{"formula": "Ir_6 supported on CH3-passivated Si(111), every top-layer Si atom capped by a single CH3", "case": "lowest form found, unreacted with the surface", "xc": "r2SCAN+rVV10", "remark": "this method missed its lab check; a larger cell may hold a lower, longer shape; rests on an intact structure that is metastable against reacting with the surface", "energy per atom relative to the bulk metal [eV]": 3.38, "binding energy per atom against free atoms (positive if bound) [eV]": 4.20, "energy to split into adsorbed clusters of 4 and 2 atoms [eV]": 5.55, "energy to split into adsorbed clusters of 3 and 3 atoms [eV]": 5.96}
{"formula": "Ag3 cluster on freestanding monolayer MoS2 with one in 16 top S atoms missing", "case": "lowest form found, unreacted with the surface", "xc": "PBEsol", "remark": "the same calculation in r2SCAN+rVV10 missed its lab check", "energy per atom relative to the bulk metal [eV]": 0.95, "binding energy per atom against free atoms (positive if bound) [eV]": 2.14}
{"formula": "a 2-atom Pd cluster on Cu(100)", "case": "lowest form found, unreacted with the surface", "xc": "r2SCAN+rVV10", "remark": "this method missed its lab check; this method wrongly makes the bulk metal magnetic", "energy per atom relative to the bulk metal [eV]": 0.33}
{"formula": "3-atom Mg cluster on bare Ti-terminated TiN(111)", "case": "lowest form found, unreacted with the surface", "xc": "RPBE", "remark": "the same calculation in r2SCAN+rVV10 missed its lab check; the slab's magnetism may be an artefact", "energy per atom relative to the bulk metal [eV]": -0.37, "binding energy per atom against free atoms (positive if bound) [eV]": 1.70}